formula & symmetry & system & method & result \\
\hline
Ba$_2$MoAgO$_6$ & C2/m & - & DFT-PBEsol & formation energy per atom -2.16 eV/atom \\
Cs$_2$PoI$_6$ & Fm$\bar{3}$m & (110) in-plane biaxial strain of +3% & hybrid DFT (HSE06) & calculated bandgap 2.31 eV \\